crystal  symmetry  case  functional  remark  result
amorphous HfO2 on an amorphous InGaZn4O7 substrate  -  O atom (bonded to 1 H at 0.99 Å, 1 Zn at 2.05 Å and 1 In at 2.15 Å; bonded to the added H; 3.4 Å into the amorphous InGaZn4O7 from the interface) at an O vacancy with added NH (charge +6; 1.6 Å into the amorphous InGaZn4O7 from the interface) in a stack  r2SCAN ΔSCF on HSE06 geometries  atoms' shifts narrowly missed their lab check; one small model of the interface; includes a wider rearrangement of the stack; an unsure alignment; atoms move off their sites; the passivant doesn't stay bonded at the defect  ΔBE (O 1s, same atom, with defect minus without) 1.26 eV
the product complex of the gas-phase ligand exchange BH2Br + AlH3 → BH3 + AlH2Br  -  singlet  PW6B95-D3(BJ)//ωB97X-D3(BJ)  not checked against measurements  ΔH_298 with respect to the isolated reactants -238.9 kJ mol⁻¹
4H-carborundum  P63mc  vanadium-for-silicon substitution complexed with a fluorine interstitial, 4H polytype, charge -2, spin 1, on the hexagonal site of Si, about Cs symmetry, nucleus: Si with 1 F at 1.86 Å and 4 C at 1.88 to 1.95 Å, 3.08 Å from the atom with the most spin, mean of 2 alike  PBEsol on HSE06 geometries  -  atomic spin population (Voronoi partitioning) 0.014 electrons
clean monoclinic HfO2(-111) surface  -  Cl atom (in Cl5W; bonded to W; Cl-W 2.34 Å) of reacted WCl6 (split into Cl5W (on Hf and O) and Cl (on Hf)), surface coverage 0.76 nm⁻²  HSE06 ΔSCF on r2SCAN+rVV10 geometries  not checked against measurements; other products may be lower; less sure, as electrons probably drifted into a level that the hole pulls down  ΔBE(Cl 2p3/2) vs. Cl bonded to W in WCl6(g) -1.90 eV
SiHI2 adsorbed on Si-terminated tetragonal MoSi2(112) precovered with 3.6 (Cp) per nm²  -  A = 1.65 nm²  optB88-vdW//rev-vdW-DF2  the same calculation in rev-vdW-DF2 missed its lab check on clean surfaces; the layer rearranges into a higher form than its reference, and a lower one may exist; the search may have missed a lower arrangement of the layer  ΔE_f (vs. HI(g), SiH4(g), H2(g)) -1.53 eV
amorphous indium gallium zinc oxide with an atomic ratio of In:Ga:Zn = 2:1:3  -  Zn atom (bonded to 4 O; 3.21 Å from the defect) at an O vacancy holding one H (charge -1; as H on metal; the missing O was bonded to 2 In, 1 Ga and 1 Zn; nearest metals In at 1.8 Å, In at 2.2 Å, Ga at 2.4 Å, Zn at 2.8 Å and Zn at 3.4 Å)  DFT (r2SCAN)  such values missed their lab check; a learned potential made the glass; it may ionize in a larger cell; metals trap two of the electrons, and in HSE06 such forms are almost never as stable as charge +1; includes a lasting rearrangement of the glass  zinc-67 quadrupolar coupling C_Q 24.6 MHz; EFG asymmetry parameter η 0.72
hafnium zirconate  Pc  scandium–tantalum defect pair (Sc(Hf)–Ta(Hf)), polar orthorhombic phase, Hf and Zr in alternate (001) planes, charge -1, spin 1/2, about C1 symmetry, nucleus: O with 1 Ta at 2.05 Å, 2 Zr at 2.10 to 2.20 Å and 1 Sc at 2.39 Å, 2.05 Å from the atom with the most spin  DD-PBE0 on HSE06 geometries  -  isotropic ¹⁷O hyperfine constant A_iso 2.54 MHz; anisotropic ¹⁷O hyperfine coupling constant b (A∥ = a + 2b) -2.54 MHz; ¹⁷O quadrupole coupling constant -1.32 MHz; atomic spin population (Voronoi partitioning) 0.024 electrons
gaseous Sn(SiMe3)Cl3  -  name: trichloro(trimethylsilyl)tin  G0W0@ωB97X-D3(BJ)//ωB97X-D3(BJ)  not checked against measurements  electron binding energy of occupied level 2, numbered downward from the highest with degenerate levels taken together 11.4 eV; electron binding energy of occupied level 3, numbered downward from the highest with degenerate levels taken together 11.8 eV; electron binding energy of occupied level 4, numbered downward from the highest with degenerate levels taken together 12.0 eV; electron binding energy of occupied level 5, numbered downward from the highest with degenerate levels taken together 12.4 eV; electron binding energy of occupied level 6, numbered downward from the highest with degenerate levels taken together 13.1 eV; electron binding energy of occupied level 7, numbered downward from the highest with degenerate levels taken together 14.4 eV
Al3Sc  Pm-3m  L12 structure, under a constant hydrostatic pressure of 8 GPa, in tension along [111], other stresses relaxed, stress and strain counted from the hydrostatic state  DFT (r2SCAN)  -  volumetric strain at a tensile strain of 15% 11.5 %; volumetric strain at a tensile strain of 17.5% 13.5 %; volumetric strain at a tensile strain of 20% 15.6 %; volumetric strain at a tensile strain of 22.5% 17.7 %; volumetric strain at a tensile strain of 25% 19.9 %; volumetric strain at a tensile strain of 27.5% 22.1 %
aqueous In-As scission with HF as the etching species (In(OH)2(H2O)-AsH2 cluster for InAs)  -  3 additional explicit H₂O, etchant at 1 mol L⁻¹, path starting with binding of the new group at the metal center  r2SCAN-D4/SMD//B3LYP-D4  this method missed its lab check; in ωB97M-V/SMD it lies below a neighboring minimum, so is no barrier from that side; includes the metal's uptake of water; the metal may hold too few waters  relative Gibbs energy of TS3 (In-As scission, 25 °C, separated reactants = 0) 12.7 kJ mol⁻¹
(101) surface of α-cristobalite SiO2 with 4.9 Q³ silanols per nm²  -  reaction Zn-O-H* + TiCl4 → Zn-O-TiCl3* + HCl (next cycle's ligand exchange; following O-H* + ZnMe2 → O-ZnMe* + CH4 and then O-ZnMe* + H2O → O-Zn(OH)* + CH4; the grafted Zn is bonded to one O and one OH of the surface), simulation cell of area 1.63 nm²  HSE06-D3(BJ)//r2SCAN+rVV10  other bonds change too  computed E_gap (thin slab, incl. surface states, TS) 3.32 eV
V_O in a-In-W-Zn-O (In:W:Zn = 3:1:2)  -  -  DD-PBE0  a learned potential made the glass; not checked against measurements; single trapped electrons weren't searched, and may be lower in hybrids; at some sites another trap is over 1 eV lower  SD over sites of the +2/0 charge transition level, without a site change between charge states 0.34 eV
one B atom on free-standing monolayer h-BN with a 21.8° tilt boundary of pentagons and heptagons, with B-B bonds  -  the relaxed defect's two sides differ, and one is called the upper, at the transition state for passing through  HSE06-D3(BJ) on r2SCAN+rVV10 geometries  bonds of the sheet break open; the gap may be that of the cell's other boundary; the top is no saddle, but the path's highest minimum; changing places with one of the sheet's atoms may be far easier  computed electronic bandgap at the Gamma point (periodic sheet, 96 atoms) 2.41 eV
hydrogen interstitial (H_i) in amorphous Ga2O3  -  180-atom supercell, sample 3  HSE06 (relaxed in HSE06) + transition-state theory with r2SCAN prefactors  a learned potential made the glass; the activation energy is too high, to judge by measurements  log10 of the defect diffusion coefficient in cm²/s for charge state +1 at 100 °C -14.3; log10 of the defect diffusion coefficient in cm²/s for charge state +1 at 200 °C -11.8; log10 of the defect diffusion coefficient in cm²/s for charge state +1 at 300 °C -10.2; log10 of the defect diffusion coefficient in cm²/s for charge state +1 at 400 °C -9.0
C in a substitutional position at the Σ5 (210)[001] symmetric tilt grain boundary of diamond-type Si  -  Si site at 0.8 Å from the boundary plane, net charge 0, 1 solute/0.99 nm²  DFT (r2SCAN)  not checked against measurements  segregation energy ΔE_seg from a bulk Si substitutional site (negative if bound) -0.22 eV
bare (10-10) surface of GaN  -  ordered monolayer of the alcohol C8H18O (R-OH → RO* + H*, R = octyl, H* on a surface anion)  BEEF-vdW on rev-vdW-DF2 geometries  not checked against measurements; a small difference, which magnifies errors  differential reaction energy per molecule from 2.43 to 3.04 molecules/nm² (negative = favorable) -3.2 eV; differential reaction energy per molecule from 3.04 to 4.06 molecules/nm² (negative = favorable) -2.5 eV
gas-phase abstraction Al(CH3CH(CH3)O)(CH3)2 + H → Al(CH3CH(CH3)O)(CH2)(CH3) + H2  -  -  PBE0-D3(BJ)//ωB97X-D3(BJ)  the same calculation in ωB97M-V missed its lab check on activation energies  enthalpic barrier at 298 K from infinitely separated reactants along the doublet reaction path 18.1 kJ mol⁻¹
the reaction Al(CH3)3* → Al(CH3)2* + CH3* on Al-terminated θ-CuAl2(001) precovered with 1.1 iPr-amd per nm²  -  1.83 nm² cell, iPr-amd: N,N'-diisopropylacetamidinate  RPBE//rev-vdW-DF2  this method puts whole depositions too far uphill  reaction energy relative to isolated adsorbed species, without coadsorbate interactions -0.38 eV
α-germanium monoselenide  Pnma  palladium interstitial (Pd(i))  G0W0 from r2SCAN + r2SCAN+rVV10 relaxation energies  a lower state may be missing; less sure for a partly filled d or f shell; a charge may not be stable; not converged with the cell's size; not checked against measurements  (2+/+) defect level above the top of the valence band 0.22 eV; (+/0) defect level above the top of the valence band 0.36 eV
reaction 11/8 Mo5Si3(s) + MoO2Br2(g) → 21/8 Mo3Si(s) + SiO2(s) + 1/2 SiBr4(g)  -  -  optB88-vdW//rev-vdW-DF2  this method missed its lab check, putting depositions too far uphill  ΔE_elec of reaction -3.89 eV; Δ_rG at 200 °C, p_i = 1 bar for every gas -3.13 eV; Δ_rG at 300 °C, p_i = 1 bar for every gas -2.99 eV; Δ_rG at 400 °C, p_i = 1 bar for every gas -2.85 eV
initially bare ZrN(100), after adsorbing 4.8 Cl per nm²  -  reaction Cl(g) → Cl(surface), 0.84 nm² cell  r2SCAN+rVV10  not checked against measurements  average ΔE of reaction over the coverage range from zero to the present coverage -4.61 eV
Si3N4 capped with SiO2  -  Si atom (bonded to 4 N at 1.66 to 1.74 Å; 3.1 Å from the defect's centre; 6.8 Å into the amorphous Si3N4 from the other interface) at an N vacancy (charge -3; 4.6 Å into the amorphous Si3N4 from the interface) in a stack  PBEsol ΔSCF on HSE06 geometries  atoms' shifts narrowly missed their lab check; one small model of the interface; atoms move off their sites; the frozen core made Si's shifts 12% too large in test molecules  ΔBE (Si 2p, same atom, with defect minus without) -2.83 eV; initial-state component of the Si 2p CLS vs. the same atom in the defect-free cell -2.82 eV; core-hole screening contribution to the Si 2p shift with respect to the same atom in the absence of the defect -0.01 eV
formation of Si(OH)3(OOH) and Ge(OH)4 from H2O2 and Si(OH)3(OGe(OH)3) in an aqueous medium  -  solutes in molecular (undissociated) form, 1 M in pure water, implicit solvation only  ωB97M-V/C-PCM//B3LYP-D4  checked against only a few measurements  reaction Gibbs energy Δ_rG at 25 °C 22.8 kJ mol⁻¹
NiSi  Pnma  Be on Si's site  optB86b-vdW on r2SCAN geometries  not checked against measurements  heat of solution of beryllium (references: bulk Be and bulk Si) 0.40 eV
P-doped Rh(111)/bcc Ta(110) coincidence interface  -  Γ = 1/0.75 atoms/nm², 6:5 interface supercell, twisted by 19.5°, Ta lattice strained -0.4% and -2.4%  DFT-PBEsol  not checked against measurements; an idealized interface, with no sites tried inside the Ta  E_seg,min (from a bulk Rh substitutional site, negative if bound) -0.86 eV
one Br atom on a free-standing h-BN monolayer with a single-hexagon pore (six atoms removed), each of the 6 pore-edge atoms saturated by one H  -  -  r2SCAN+rVV10  barely checked against measurements  energy required to remove the atom from its most stable site to the free-atom state 0.61 eV; deepest-site binding energy relative to ½ Br2 (negative if favourable) 0.54 eV; energy of the deepest site relative to adsorption on the pristine sheet -0.09 eV
an O vacancy near the interface of amorphous HfO2 on amorphous Al2O3  -  4.1 Å into the amorphous HfO2 from interface 1, at a site bonded to 3 Hf  hybrid DFT (HSE06)  one site in one model; this method missed its lab check  ε(+1/0) − E_VBM, a-HfO2 3.51 eV; thermodynamic transition level (+1/0), energy below the conduction band minimum of amorphous HfO2 2.04 eV; ε(+1/0) − E_VBM, a-Al2O3 3.68 eV; thermodynamic transition level (+1/0), energy below the conduction band minimum of amorphous Al2O3 1.75 eV
initially bare Mo(110), then modified (added S: 1.2 per nm²)  -  recoil ejection of MoS from the surface, kick along the outward normal to the group MoS as a whole with ligands that it shared with its neighbours, which has 10 Mo-Mo and 3 S-Mo bonds to the surface and whose Mo lies 1.66 Å below the highest atom, 0.84 nm² cell at 0 K, one trajectory after a recoil of 10.77 eV, the departing fragment being the kicked atoms with any ligands that hung on them, less any that have broken away  r2SCAN molecular dynamics  -  perpendicular kinetic energy of the ejecting fragment, t = 173.78 fs 0.54 eV; perpendicular kinetic energy of the ejecting fragment, t = 178.03 fs 0.52 eV; perpendicular kinetic energy of the ejecting fragment, t = 233.24 fs 0.34 eV
gas-phase ion-pair formation e⁻ + S(OtBu)2 → S(OtBu)⁻ + OtBu⁺ (rearranged) + e⁻  -  -  PBE0-D3(BJ)//ωB97X-D3(BJ)  not checked against measurements  thermochemical threshold E_th(0 K) 7.05 eV
amorphous oxide of Ga and Zn in the atomic ratio 5:1  -  O atom (bonded to 3 Ga; 3.59 Å from the defect) at interstitial H (charge +1; as a hydroxyl; nearest metals Ga at 2.3 Å, Ga at 2.8 Å, Ga at 2.9 Å, Zn at 2.9 Å and Ga at 3.1 Å)  LAK on r2SCAN geometries  such values missed their lab check; a learned potential made the glass  ¹⁷O C_Q 4.41 MHz
R3m-structured InGaZnO4 with 4.9×10²⁰ W atoms per cubic centimeter in place of 4% of its Ga atoms  -  Ga and Zn in different layers, q = 0 dopant with periodic images, r2SCAN lattice of the undoped host, site point group 3m, no SOC  TASK on r2SCAN geometries  not checked against measurements; another form is close in energy, and other methods may prefer it  height of the Fermi level above the conduction band bottom for rigid-band doping of the pure crystal to the same free-electron density 0.714 eV; N(E_F) of the undoped host with rigid bands filled to the same electron concentration 1.2e+21 per eV per cm³
single Ti adatom at a type-A step edge (square microfacet) of Mg(0001)  -  -  transition-state theory on PBEsol with r2SCAN+rVV10's prefactor  the same calculation in r2SCAN+rVV10 missed its lab check on barriers; the adatom is metastable, as it's lower once it enters or rearranges the surface  step-edge diffusion hop rate per path along the lower side of the step at 25 °C 1.7e+07 s⁻¹; step-edge diffusion hop rate per path along the lower side of the step at 100 °C 1.9e+08 s⁻¹; step-edge diffusion hop rate per path along the lower side of the step at 250 °C 3.1e+09 s⁻¹; step-edge diffusion hop rate per path along the lower side of the step at 400 °C 1.4e+10 s⁻¹